Simulation summary

rev-vdW-DF2 gives CH3C(CH)NC(CH3)(O)NC(CH2)CH2 adsorbed on Cu(111) a nearest surface Cu distance from adsorbate C of 1.99 Å, a nearest surface Cu distance from adsorbate N of 1.94 Å, a nearest surface Cu distance from adsorbate O of 2.00 Å, a longest C-C bond length in the adsorbate of 1.53 Å, a d_max(C-N) within the adsorbate of 1.48 Å and a d_C–O of the adsorbed species of 1.42 Å.